Computed values

An O atom (bonded to C and Si, and to Al of the surface) of intact adsorbed SiPh(OMe)3 on amorphous Al2O3 bearing 7.2 OH groups per square nanometer (surface concentration Γ = 0.45 nm⁻²) was studied in HSE06 ΔSCF on r2SCAN+rVV10 geometries (remark: its lab check passed, but had no case like this; one small patch, and a learned potential made the glass; the surface is metastable, as it has a lower form), where its O 1s binding energy (referenced to the vacuum level of the adsorbate-free surface, calibrated to one measured line) equals 538.73 eV and its O 1s chemical shift referenced to the substrate's own O 1s line equals 2.74 eV. Within r²SCAN, an O atom (bonded to 1 Ga and 3 Zn; 3.26 Å from the defect) at interstitial H (charge -1; as a hydroxyl; nearest metals Zn at 2.6 Å, Zn at 2.6 Å, Zn at 2.6 Å, Ga at 2.7 Å and Zn at 2.7 Å) in amorphous In-Ga-Zn-O (In:Ga:Zn = 1:3:6) (remark: not checked against measurements; a learned potential made the glass; metals trap two of the electrons, and in HSE06 such forms are almost never as stable as charge +1; includes a lasting rearrangement of the glass; without the cell's charged background, about 0.2 eV higher per unit of positive charge; with the core hole its sign may differ) is found to have an initial-state O 1s core-level binding energy shift relative to the O average in the defect-free film of 0.26 eV and an initial-state contribution to the O 1s binding energy shift, referenced to the same atom with no defect present of -0.19 eV. Within r2SCAN+rVV10, the removal of one surface atom as SiI(g) on I-covered 4H-SiC(11-20) (bare starting surface, 7.5 I nm⁻²) (periodic surface cell, 1.07 nm² in area) (remark: not checked against measurements; an upper bound) is found to have a minimum removal energy over the sites sampled, any ligands coming from the surface of 7.86 eV. Within rev-vdW-DF2, the band of the symmetric Mo-Cl stretch of Cl bonded to Mo and Rh (mixed with the Rh-Cl stretch of Cl bonded to Mo and Rh; one mode per cell) at the reacting site after the step MoCl5 → MoCl4* + Cl* on bare Rh(111) (1.0 nm² cell) (remark: the product may have lower forms) is found to have an average length of the stretching bonds of 2.383 Å. Within rev-vdW-DF2 with HSE06 band edges, Ag on Pb's site in Pb2ZrTiO6 (R3m) (on the 3a site with 9 O neighbours at a mean 2.77 Å, with the pure elements as reservoirs) (remark: not checked against measurements) is found to have a formation energy with the Fermi level at midgap of 1.98 eV and a favoured charge state with the Fermi energy at the middle of the band gap of -1 e. Within rev-vdW-DF2, the band of the Si-O stretch of O bonded to Hf and Si (mixed with the Hf-O stretch of O bonded to Hf and Si; one mode per cell) at the reacting site after the step O-HfI3* + H → O-HfI2* + HI (earlier: HfI4 binds at O-H and loses I as HI) on (101) surface of α-cristobalite SiO2 with 4.9 Q³ silanols/nm² (computational cell 1.6 nm² in area) (remark: not checked against measurements; the product may have lower forms) is found to have an infrared intensity per cell for polarization perpendicular to the surface of 310 km/mol. An N atom (in C4H13N2Si; bonded to 2 C and Si) of the adsorbed product of the step SiH(NMe2)3 → SiH(NMe2)2* + NMe2* on bare TiN(100) surface (surface concentration Γ = 0.86 nm⁻²) was studied in r2SCAN ΔSCF on r2SCAN+rVV10 geometries (remark: its lab check passed, but had no case like this; the program warned about the relaxation's electronic state; the product may have lower forms), where its ΔBE_initial(N 1s) vs. substrate peak equals -0.14 eV. An O atom (neighbours Ga at 1.82 Å (which has 4 O), Zn at 1.98 Å (4 O), Zn at 2.02 Å (5 O), Zn at 2.11 Å (5 O)) in a-InGaZnO4 cooled at a rate of 3 × 10¹² K/s (pristine structure from quench run 6, 1 eV line broadening, absolute energy scale set by the measured peak of ZnO) was studied in LAK with a full core hole on r2SCAN geometries (remark: such values missed their lab check; a learned potential made the glass), where its O K-edge absorption onset at a cross section of 0.25 Mb equals 532.28 eV, its O K-edge XAS centroid (528–548 eV) equals 539.01 eV, its O K-edge XAS peak position (1st of 3 peaks) equals 534.5 eV, its O K-edge absorption peak energy (2nd of 3 peaks) equals 538.1 eV and its position of the 3rd of 3 oxygen K-edge X-ray absorption peaks equals 542.7 eV. the gas-phase protolysis MoH2Cp2 + (CH3)2NNH2 → MoH(CH3N(CH3)NH)Cp2 + H2 was studied in ωB97M-V//ωB97X-D3(BJ) (remark: this method missed its lab check on activation energies), where its activation enthalpy ΔH‡ at 298 K for the singlet pathway from isolated reactants equals 258.0 kJ mol⁻¹. Within r2SCAN with HSE06 band edges, interstitial Ar in cubic La2O3 (Ia-3) (in the growth that favours it most, with chemical potentials relative to the elements of 0 eV for Ar) (remark: a lower state may be missing; not checked against measurements) is found to have a ΔEf(q = +1) with the Fermi energy at the VBM of 2.53 eV, a ΔEf(q = 0) with the Fermi energy at the VBM of 2.82 eV, a ΔEf(q = -1) with the Fermi energy at the VBM of 7.28 eV, a ΔEf(q = -2) with the Fermi energy at the VBM of 12.65 eV and a formation energy with the Fermi level at midgap of 2.82 eV. sphalerite-structure GaN:(Zn,Sn) with 4.17 at.% Zn and 4.17 at.% Sn relative to all cations (no applied stress, one SQS realization with cell contents Ga44Zn2Sn2N48) was studied in r2SCAN+rVV10, where its cell volume per cation equals 22.96 Å³. Within binary-encounter-Bethe (BEB) theory on G0W0 levels//ωB97X-D3(BJ), gaseous ZnCl(OAc) (name: (acetato)chlorozinc) (remark: this method missed its lab check) is found to have a maximum total ionisation cross section by electron impact of 13.2 Å². Within r²SCAN, zinc blende BeO (cell relaxed to zero stress) is found to have a lattice constant a of 3.797 Å. The solute Ru on the (111) surface of Ir (Fm-3m) (unreconstructed, with the B step (close-packed, with a triangular microfacet), on the vicinal (332) surface with terraces 12.5 Å wide, one Ru per 8.1 Å of step, with Ru in place of a top-layer Ir atom in the terrace's middle) was studied in RPBE on rescaled PBEsol geometries, where its magnetic moment on the Ru atom equals 0.0 μ_B. Within r²SCAN, Co-for-Si substitution at the (114)[1-10] symmetric tilt grain boundary in WSi2 with the C11b structure (area per solute atom of 0.82 nm²) (remark: not checked against measurements; may not be fully relaxed; the fracture surfaces are metastable) is found to have a free-surface minus interface segregation energy per solute atom (Rice-Wang, negative = embrittling), with the most stable site on either fracture surface of 1.64 eV, a ΔW_sep (solute at its lowest-energy fracture-surface site) of 0.32 J/m2 and an E_seg^FS (substitutional in bulk WSi2 → lowest-energy site on either fracture surface, negative = bound) of -0.63 eV. As on Ga's site next to Mg on Ga's site in zinc-blende GaAs (F-43m) (in its lowest form at each charge) was studied in r²SCAN, where its minimum principal component of the elastic dipole tensor, charge state -1, Fermi level at the valence band maximum (positive for expansion) equals 4.8 eV, its median eigenvalue of Pij for q = -1 and EF = Ev (positive = lattice expansion) equals 9.4 eV and its most positive principal value of the elastic dipole tensor for charge state -1, Fermi level pinned at the VBM (positive for an expansive defect) equals 10.2 eV. the reaction Ru(hfac)2(CO)2* → Ru(hfac)2(CO)* + CO* on Ru(0001) precovered with 5.0 O per nm² (1.59 nm² cell, hfac: hexafluoroacetylacetonate) was studied in r2SCAN+rVV10//rev-vdW-DF2 (remark: the same calculation in rev-vdW-DF2 missed its lab check on clean surfaces' barriers; any barrier to entering the layer is left out), where its apparent activation energy relative to the gas-phase reactant equals -3.05 eV. Within r²SCAN, a Zn atom (neighbours O at 1.91, 2.03 and 2.04 Å; H at 1.73 Å; nearest metal In at 3.13 Å; 1.58 Å from the defect) at an O vacancy holding one H (charge 0; as H on metal; the missing O was bonded to 1 In and 2 Zn; nearest metals Zn at 1.6 Å, In at 2.1 Å, In at 2.5 Å, Ga at 3.0 Å and Zn at 3.0 Å) in amorphous In-Ga-Zn oxide (In:Ga:Zn = 1:1:4) (remark: not checked against measurements; a learned potential made the glass; the isotropic part lacks core polarization; this form is never the stable one in HSE06) is found to have an isotropic ⁶⁷Zn hyperfine coupling constant of -9.5 MHz, a ⁶⁷Zn hyperfine coupling Axx (smallest-magnitude principal value) of -7.3 MHz, a zinc-67 principal hyperfine parameter A of intermediate magnitude of -9.3 MHz and a ⁶⁷Zn hyperfine coupling Azz (largest-magnitude principal value) of -11.9 MHz. Within rev-vdW-DF2 with HSE06 band edges, B_Al in cubic ordered Ga0.75Al0.25P (No. 215) (ordered compound, μi set to the pure elements) (remark: not checked against measurements) is found to have a formation energy with the Fermi level at midgap of 1.45 eV and a favoured charge state with the Fermi energy at the middle of the band gap of 0.00 e. OH on S's site in free-standing monolayer PdS2 (pentagonal) was studied in dielectric-dependent range-separated hybrid r2SCAN (remark: such values missed their lab check), where its (+1/0) charge transition level above the VBM equals 0.53 eV, its (+1/0) charge transition level below the CBM equals 2.23 eV, its (+1/0) charge transition level relative to the vacuum level equals -6.00 eV, its (0/−1) charge transition level above the VBM equals 1.68 eV, its (0/−1) charge transition level below the CBM equals 1.08 eV and its (0/-1) charge transition level relative to the vacuum level equals -4.85 eV. the (110) facet of RuAl, Al/Ru-terminated, with adsorbed Al(CH3) (slab area 1.01 × 10⁻¹⁴ cm² per cell) was studied in optB88-vdW//rev-vdW-DF2 (remark: not checked against measurements), where its E_f per adsorbate at 1.0 nm⁻² (average, referenced to Al(s), CH4(g) and H2(g)) equals -1.03 eV, its E_f per adsorbate at 6.9 nm⁻² (average, referenced to Al(s), CH4(g) and H2(g)) equals -1.34 eV, its E_f per adsorbate at 7.9 nm⁻² (average, referenced to Al(s), CH4(g) and H2(g)) equals -1.36 eV, its E_f per adsorbate at 8.9 nm⁻² (average, referenced to Al(s), CH4(g) and H2(g)) equals -1.11 eV and its E_f per adsorbate at 9.9 nm⁻² (average, referenced to Al(s), CH4(g) and H2(g)) equals -0.92 eV. Within HSE06, interstitial H near the interface of HfO2 on GaAs(110) (1.9 Å into the GaAs from interface 2, the lower (110) face of GaAs against HfO2, bonded to 1 As + 1 Ga at charge +1, bonded to 1 Ga at charge -1) (remark: one site in one model) is found to have a total spin magnetization in charge state -1 of 0.00 μ_B, a nearest-neighbor distance of the H atom, to Ga, charge state -1 of 1.571 Å and a partial charge of the hydrogen atom from intrinsic atomic orbitals, charge state -1 of -0.14 e. Y_Hf–Li_i in monoclinic HfO2 (charge +1, spin 1/2, about C1 symmetry, nucleus: Y with 7 O at 2.16 to 2.35 Å, part of the defect, 2.28 Å from the atom with the most spin) was studied in HSE06 (remark: a lower, rearranged state exists; the isotropic part lacks core polarization), where its ⁸⁹Y HFC principal value (smallest in magnitude) equals 3.17 MHz, its intermediate-magnitude principal component of A(⁸⁹Y) equals 3.86 MHz and its ⁸⁹Y HFC principal value (largest in magnitude) equals 4.23 MHz. Within harmonic transition-state theory on RPBE//rev-vdW-DF2, the reaction H2* → 2 H* on Si-terminated IrSi(011) (axes b < a < c) precovered with 12.7 H per nm² (1.57 nm² cell) (remark: DFT didn't follow the whole path) is found to have a log10(k1/s⁻¹), forward step, T = 200 °C of 7.9, a log10(k1/s⁻¹), forward step, T = 300 °C of 8.4, a log10(k1/s⁻¹), forward step, T = 400 °C of 8.8, a base-10 logarithm of the per-site reverse rate constant in s⁻¹ at 300 °C and unit coverages of 9.8 and a log10(reaction probability per collision from the gas) at 300 °C, site blocking by the layer ignored of -3.8. the combined attack of H3PO4 and H3O⁺ on a Si(CH3)3-NHSiH3 cluster representing SiCN with Si–N bond rupture in aqueous medium (reactants plus 3 explicit H2O, preformed etchant complex conc. 1 M, direct non-adduct route) was studied in ωB97M-V/SMD//B3LYP-D4 (remark: this method missed its lab check; the change with temperature is unreliable; ωB97M-V's Si-N barriers are far below those from measured etch rates), where its effective activation Gibbs energy at 80 °C (maximum rise above the lowest preceding minimum, reactants included) equals 29.7 kJ mol⁻¹, its log10 of the Eyring rate constant per bond (s⁻¹) at 80 °C and 1 M preassociated etchant equals 8.5, its effective activation Gibbs energy at 160 °C (maximum rise above the lowest preceding minimum, reactants included) equals 45.6 kJ mol⁻¹ and its log10 of the Eyring rate constant per bond (s⁻¹) at 160 °C and 1 M preassociated etchant equals 7.5. Within ωB97M-V//ωB97X-D3(BJ), the reactant complex of the gas-phase abstraction Ir(MeCp)(chd) + O → Ir(cyclo[CH2CHCHCHCHCH])(MeCp) + OH (triplet; chd: 1,3-cyclohexadiene) (remark: not checked against measurements) is found to have a 298 K enthalpy referenced to the isolated reactants of -171.7 kJ mol⁻¹. an isolated V adatom on the clean (001) surface of tetragonal β-Mo2N-type W2N was studied in rev-vdW-DF2 (remark: the same calculation in r2SCAN+rVV10 missed its lab check on metal adatoms; functionals disagree on its spin; the surface is metastable, as it has a lower form; one such structure, met by chance), where its adsorption energy from the free atom, once it has entered or rearranged the surface equals -5.656 eV. Al(CH3CH(CH2)CH3)2(Me-amd) on Al/Rh-terminated RhAl(110) (Me-amd: N,N'-dimethylacetamidinate) was studied in detailed balance with unit sticking on r2SCAN+rVV10//rev-vdW-DF2 (remark: the same calculation in rev-vdW-DF2 missed its lab check on binding energies), where its lg(k_des/s⁻¹) at T = 300 °C equals 1.1. Within LAK on r2SCAN geometries, an O atom (bonded to 1 Ga and 2 Zn at 1.84 to 1.96 Å) in amorphous Ga-Zn mixed oxide with a molar Ga-to-Zn ratio of 1:2 (pristine structure from quench run 7) (remark: such values missed their lab check; a learned potential made the glass) is found to have a ¹⁷O quadrupole coupling C_Q (eQV_zz/h) of -5.00 MHz. Within B3LYP-D4/C-PCM with no outer waters, the uncharged aqueous species [AgBr(H2O)2] (distorted T-shaped, singlet) is found to have a highest vibrational wavenumber in the harmonic approximation of 3840 cm^-1. Y_Ti–Y_Ti in anatase (TiO2) (charge -1, spin 1/2, about C1 symmetry, nucleus: O with 3 Ti at 1.93 to 1.97 Å, 2.76 Å from the atom with the most spin, mean of 2 alike) was studied in HSE06, where its ¹⁷O HFC principal value Aii (lowest in magnitude) equals -1.89 MHz, its ¹⁷O HFC principal value Aii (second largest in magnitude) equals -2.00 MHz, its ¹⁷O HFC principal value Aii (greatest in magnitude) equals -13.5 MHz and its core correction A1c to the ¹⁷O Fermi-contact hyperfine coupling equals 3.02 MHz. Ir_Ga in hexagonal GaN (charge 0, spin 1, about Cs symmetry, nucleus: N with 3 Ga at 1.91 to 1.96 Å and 1 Ir at 2.04 Å, 2.04 Å from the atom with the most spin, mean of 2 alike) was studied in r2SCAN on HSE06 geometries (remark: in a test radical the isotropic part was over 25% off the all-electron value), where its isotropic ¹⁴N hfcc equals 10.5 MHz and its nitrogen-14 anisotropic hyperfine parameter (A∥ − a)/2 equals 2.41 MHz.